First-principles data

1. individual Mn adatom on the Ru(0001) slab with all fcc sites occupied by H atoms: RPBE (remark: the same calculation in r2SCAN+rVV10 missed its lab check on barriers) hopping diffusion barrier in the easiest direction 0.231 eV
2. single Cu adatom on Cu(111) with 25% of the surface-layer atoms replaced by Ag: r2SCAN+rVV10 (remark: not checked against measurements; the added element's arrangement is assumed) hopping diffusion barrier in the easiest direction 0.480 eV, barrier for exchange with a surface atom 1.045 eV
3. a single Mo adatom on W(110), with half a layer of O in threefold hollows (2×1): RPBE (remark: the same calculation in r2SCAN+rVV10 missed its lab check on barriers; a lower route may have been missed; the adatom is metastable, as it's lower once it enters or rearranges the surface; it may sink or react before it hops) hopping diffusion barrier in the easiest direction 1.192 eV
4. lone Ru adatom on the Si-alloyed Mo(110) surface, with Si in 25% of top-layer sites: r2SCAN+rVV10 (remark: not checked against measurements; the added element's arrangement is assumed) hopping diffusion barrier in the easiest direction 0.969 eV, barrier for exchange with a surface atom 0.841 eV